Calculated properties

Compound  Symmetry  Case  Theory  Remark  Calculated VBM–CBM gap [eV]
BaPdZnSb₂  P4/nmm  -  PBEsol  -  0.00
ScPd₂Cu(100) surface  I4/mmm  4.0 Å film  HSEsol  -  0.00
InAlPSb(112̄0) surface  P3m1  4.2 Å film  PBEsol+D3(BJ)  -  1.66
Cu₂GaBSe₂S₂  Ama2  -  HSE06  -  0.56
Y₂SSe₂  R3m  -  evGW0@r2SCAN  -  3.26
OsRuFe₂P₄  Pm  -  r2SCAN  -  0.00
Sc₂InN₃(001) surface  Cmcm  4.5 Å film  HSEsol  -  2.48
LaNi₂Ga  R3̄m  -  HSE06  -  0.00
CoCu4Al5  C2/m  (010) surface, 4.0 Å film  HISS  -  0.00
FeCo2Ni2  R3m  (11-20) surface, 6.1 Å film  r2SCAN  -  0.00
Sr₂Pb₄O₄Br₃Cl  P1  -  B1WC  -  3.39
RuCo₂NiAl₄  P4/mmm  -  HSE06  -  0.00
GaBN2  P-4m2  -  PBEsol+D3  -  2.91
GeSi₅(010) surface  P2₁/m  7.7 Å film, hydrogen-capped  r2SCAN+rVV10  -  1.41
IrBiS  P2₁3  -  HSE06  -  1.46
Cd₅OS₄(100) surface  I4̄m2  4.1 Å film  HSE06  doubtful: the cells may differ in a second way, such as a distortion that only some of them made, so their differences needn't come from the stated change  2.48